Calculated properties

Task: estimate the r2SCAN+rVV10 result for the removal of one surface atom as AgO(g) on silver (111) surface, bare before adsorption, with 10.4 × 10¹⁴ O atoms/cm² adsorbed (0.86 nm² surface cell) (remark: not checked against measurements; a rebuilt layer, which a real surface needn't reach; an upper bound).
Answer: ΔE_rem (minimum over sites found, any ligands supplied by the surface) 4.44 eV

Task: estimate the RPBE//r2SCAN+rVV10 result for the removal of one surface atom as NH3(g) on AlN(10-10), with one OH on each top Al and one H on each top N, after adsorbing 8.6 HCl per nm² (0.93 nm² cell) (remark: not checked against measurements; a rebuilt layer, which a real surface needn't reach; an upper bound; the starting surface has a lower form).
Answer: ΔE_rem (minimum over sites found, any ligands supplied by the surface) 1.47 eV

Task: estimate the HSE06//r2SCAN+rVV10 result for the removal of one surface atom as SiCl(g) on (11-20) face of 4H-SiC, initially bare, after adsorbing 3.7 HCl per square nanometre (1.07 nm² surface cell) (remark: not checked against measurements; an upper bound).
Answer: ΔE_rem (minimum over sites found, any ligands supplied by the surface) 8.96 eV

Task: estimate the HSE06//r2SCAN+rVV10 result for the removal of one surface atom as SiF3(g) on initially bare Si(111), with adatoms and rest atoms (2×2), after adsorbing 19.5 F per nm² (1.53 nm² cell) (remark: not checked against measurements; a rebuilt layer, which a real surface needn't reach; an upper bound).
Answer: ΔE_rem (minimum over sites found, any ligands supplied by the surface) 2.67 eV

Q: What does rev-vdW-DF2//r2SCAN+rVV10 give for the removal of one surface atom as GaF3(g) on GaN(10-10), with one OH on each top Ga and one H on each top N, after adsorbing 8.1 HF per nm² (0.99 nm² cell) (remark: not checked against measurements; a rebuilt layer, which a real surface needn't reach; an upper bound)?
A: The ΔE_rem (minimum over sites found, any ligands supplied by the surface) is 3.93 eV.

Q: What does RPBE//r2SCAN+rVV10 give for the removal of one surface atom as AlF3(g) on (1-102)-oriented α-phase Al2O3 (initially adsorbate-free) with 2 F substituted per O removed, at 1.6 O removed per nm² (1.22 nm² surface cell) (remark: not checked against measurements; a rebuilt layer, which a real surface needn't reach; an upper bound)?
A: The ΔE_rem (minimum over sites found, any ligands supplied by the surface) is 5.12 eV.

Q: What does HSE06//r2SCAN+rVV10 give for the removal of one surface atom as Ga(g) on initially bare GaAs(110), after adsorbing 4.4 O per nm² (1.35 nm² cell) (remark: not checked against measurements; a rebuilt layer, which a real surface needn't reach; an upper bound)?
A: The ΔE_rem (minimum over sites found, any ligands supplied by the surface) is 5.29 eV.

Task: estimate the r2SCAN+rVV10 result for the removal of one surface atom as W(g) on initially bare W(110), after adsorbing 1.2 S per nm² (0.85 nm² cell) (remark: not checked against measurements; an upper bound).
Answer: ΔE_rem (minimum over sites found, any ligands supplied by the surface) 10.02 eV

Task: estimate the RPBE//r2SCAN+rVV10 result for the removal of one surface atom as TiF4(g) on bare TiO2-terminated tetragonal SrTiO3(001) after adsorption of 9.9 HF per nm² (1.21 nm² surface cell) (remark: not checked against measurements; a rebuilt layer, which a real surface needn't reach; an upper bound).
Answer: ΔE_rem (minimum over sites found, any ligands supplied by the surface) 2.50 eV

Task: estimate the RPBE//r2SCAN+rVV10 result for the removal of one surface atom as AlI2(g) on aluminum (100) surface, bare before adsorption, with 9.4 × 10¹⁴ I atoms/cm² adsorbed (1.27 nm² surface cell) (remark: not checked against measurements; a rebuilt layer, which a real surface needn't reach; an upper bound).
Answer: ΔE_rem (minimum over sites found, any ligands supplied by the surface) 1.17 eV

Task: estimate the HSE06//r2SCAN+rVV10 result for the removal of one surface atom as NH3(g) on rearranged form of amorphous Si3N4 with NH2 and NH, after adsorbing 6.9 HF per nm² (1.16 nm² cell) (remark: not checked against measurements; a rebuilt layer, which a real surface needn't reach; an upper bound; one patch of a glass that a learned potential made; the starting surface has a lower form).
Answer: ΔE_rem (minimum over sites found, any ligands supplied by the surface) 0.33 eV

Task: estimate the HSE06//r2SCAN+rVV10 result for the removal of one surface atom as SiCl3(g) on initially bare Si0.5Ge0.5(100)-p(2×2) with buckled dimers after adsorption of 9.8 Cl per nm² (1.23 nm² surface cell) (remark: not checked against measurements; a rebuilt layer, which a real surface needn't reach; an upper bound; one random arrangement of the alloy).
Answer: ΔE_rem (minimum over sites found, any ligands supplied by the surface) 1.63 eV

Task: estimate the rev-vdW-DF2//r2SCAN+rVV10 result for the removal of one surface atom as Ir(g) on initially bare Ir(111), after adsorbing 1.3 O per nm² (0.76 nm² cell) (remark: not checked against measurements; an upper bound).
Answer: ΔE_rem (minimum over sites found, any ligands supplied by the surface) 9.10 eV

Q: What does rev-vdW-DF2//r2SCAN+rVV10 give for the removal of one surface atom as CBr4(g) on diamond(100)-(2×1), with one H on each dimer atom, after replacing 4.0 H per nm² by Br (1.01 nm² surface cell) (remark: not checked against measurements; an upper bound)?
A: The ΔE_rem (minimum over sites found, any ligands supplied by the surface) is 12.96 eV.

Task: estimate the r2SCAN+rVV10 result for the removal of one surface atom as Co(g) on (111) surface of CoSi2, terminated by a Si-Co-Si trilayer and initially bare, after adsorbing 0.9 Cl per square nanometre (1.10 nm² surface cell) (remark: not checked against measurements; an upper bound).
Answer: ΔE_rem (minimum over sites found, any ligands supplied by the surface) 6.00 eV

Q: What does RPBE//r2SCAN+rVV10 give for the removal of one surface atom as SnF4(g) on initially bare rutile SnO2(110), after replacing 3.1 O per nm² by 2 F each (1.29 nm² cell) (remark: not checked against measurements; an upper bound; sensitive to the slab's thickness)?
A: The ΔE_rem (minimum over sites found, any ligands supplied by the surface) is 3.30 eV.

Q: What does RPBE//r2SCAN+rVV10 give for the removal of one surface atom as GeBr2(g) on Ge(111), with one H on each top Ge atom, after replacing 7.2 H per nm² by Br (1.25 nm² cell) (remark: not checked against measurements; an upper bound)?
A: The ΔE_rem (minimum over sites found, any ligands supplied by the surface) is 1.39 eV.

Q: What does r2SCAN+rVV10 give for the removal of one surface atom as Au(g) on gold (100) surface, bare before adsorption, with 0.7 × 10¹⁴ Cl atoms/cm² adsorbed (1.34 nm² surface cell) (remark: not checked against measurements; an upper bound)?
A: The ΔE_rem (minimum over sites found, any ligands supplied by the surface) is 4.23 eV.

Task: estimate the HSE06//r2SCAN+rVV10 result for the removal of one surface atom as H2O(g) on fluorinated bixbyite Y2O3(111) slab with 3.1 F_bridge per nm² plus 4.1 adsorbed HF per nm² (1.94 nm² surface cell) (remark: not checked against measurements; a rebuilt layer, which a real surface needn't reach; an upper bound).
Answer: ΔE_rem (minimum over sites found, any ligands supplied by the surface) 1.29 eV

Task: estimate the rev-vdW-DF2//r2SCAN+rVV10 result for the removal of one surface atom as H2O(g) on F-covered α-quartz SiO2(0001) (9.7 F nm⁻²) with 4.2 HF nm⁻² adsorbed (1.44 nm² surface cell) (remark: not checked against measurements; a rebuilt layer, which a real surface needn't reach; an upper bound).
Answer: ΔE_rem (minimum over sites found, any ligands supplied by the surface) 0.70 eV

Task: estimate the RPBE//r2SCAN+rVV10 result for the removal of one surface atom as NbO2(g) on initially bare Nb(110), after adsorbing 4.3 O per nm² (0.92 nm² cell) (remark: not checked against measurements; an upper bound).
Answer: ΔE_rem (minimum over sites found, any ligands supplied by the surface) 7.50 eV

Q: What does HSE06//r2SCAN+rVV10 give for the removal of one surface atom as H2O(g) on originally adsorbate-free amorphous InGaZnO4 following an uptake of 6.0 HCl per nm² (1.16 nm² surface cell) (remark: not checked against measurements; a rebuilt layer, which a real surface needn't reach; an upper bound; one patch of a glass that a learned potential made)?
A: The ΔE_rem (minimum over sites found, any ligands supplied by the surface) is 0.64 eV.

Q: What does HSE06//r2SCAN+rVV10 give for the removal of one surface atom as GeCl4(g) on HCl-covered rutile GeO2(110) (3.7 HCl/nm², initially bare) (1.07 nm² surface cell) (remark: not checked against measurements; an upper bound; sensitive to the slab's thickness)?
A: The ΔE_rem (minimum over sites found, any ligands supplied by the surface) is 3.59 eV.

Task: estimate the RPBE//r2SCAN+rVV10 result for the removal of one surface atom as ZrCl4(g) on rearranged form of bare monoclinic ZrO2(001), after replacing 5.6 O per nm² by 2 Cl each (1.07 nm² cell) (remark: not checked against measurements; a rebuilt layer, which a real surface needn't reach; an upper bound).
Answer: ΔE_rem (minimum over sites found, any ligands supplied by the surface) 0.63 eV